Computed values

Crystal	Space group	Functional	Result
PaLa2K2S6	No. 12	r2SCAN+rVV10	magnitude of the Pa spin magnetic moment with spin-orbit coupling 0.81 μB; net spin moment with SOC 0.93 μB per formula unit
CuIrGd	No. 74	r²SCAN	magnitude of the Gd spin magnetic moment with spin-orbit coupling 7.07 μB; net spin moment with SOC 7.12 μB per formula unit
WFrCl6	No. 15	r2SCAN+U+rVV10	magnitude of the W spin magnetic moment with spin-orbit coupling 0.62 μB
PuScBaO6	No. 163	r²SCAN	magnitude of the Pu spin magnetic moment with spin-orbit coupling 1.06 μB; net spin moment with SOC 0.96 μB per formula unit
Na2NpPuN4	P2/m	r²SCAN	magnitude of the Np spin magnetic moment with spin-orbit coupling 1.22 μB; magnitude of the Pu spin magnetic moment with spin-orbit coupling 3.36 μB; magnitude of the N spin magnetic moment with spin-orbit coupling 0.14 μB; net spin moment with SOC 4.76 μB per formula unit
Ni3Ta2Si	No. 194	r²SCAN	magnitude of the Ta spin magnetic moment with spin-orbit coupling 0.44 μB; magnitude of the Ni spin magnetic moment with spin-orbit coupling 0.56 μB; net spin moment with SOC 2.83 μB per formula unit
RaSrBiCmO6	No. 2	r²SCAN	abs(m_s) on Cm (SOC) 6.04 μB
Fe8NbTa3	No. 160	r²SCAN	magnitude of the Ta spin magnetic moment with spin-orbit coupling 0.29 μB; magnitude of the Fe spin magnetic moment with spin-orbit coupling 2.40 μB; net spin moment with SOC 16.80 μB per formula unit
AuNi4Mn	No. 216	r²SCAN	magnitude of the Mn spin magnetic moment with spin-orbit coupling 4.00 μB; magnitude of the Ni spin magnetic moment with spin-orbit coupling 0.58 μB; net spin moment with SOC 6.09 μB per formula unit
Au4MnTi	No. 123	r²SCAN	magnitude of the Ti spin magnetic moment with spin-orbit coupling 0.66 μB; magnitude of the Mn spin magnetic moment with spin-orbit coupling 4.20 μB; net spin moment with SOC 3.42 μB per formula unit
NpPbCsTe3	No. 11	r2SCAN+rVV10	magnitude of the Np spin magnetic moment with spin-orbit coupling 3.69 μB; net spin moment with SOC 3.87 μB per formula unit
VUBa2S6	No. 225	r²SCAN	magnitude of the U spin magnetic moment with spin-orbit coupling 0.87 μB; magnitude of the V spin magnetic moment with spin-orbit coupling 1.73 μB; net spin moment with SOC 2.89 μB per formula unit
VNpTlBr6	No. 163	r2SCAN+U+rVV10	magnitude of the Np spin magnetic moment with spin-orbit coupling 3.63 μB; magnitude of the V spin magnetic moment with spin-orbit coupling 2.58 μB
PaAcCs2S4	No. 10	r2SCAN+rVV10	magnitude of the Pa spin magnetic moment with spin-orbit coupling 1.14 μB
KNaMnI4	P21/m	r2SCAN+U+rVV10	magnitude of the Mn spin magnetic moment with spin-orbit coupling 4.48 μB
Pu3Cl3F5	No. 189	r2SCAN+U	magnitude of the Pu spin magnetic moment with spin-orbit coupling 4.55 μB; net spin moment with SOC 15.56 μB per formula unit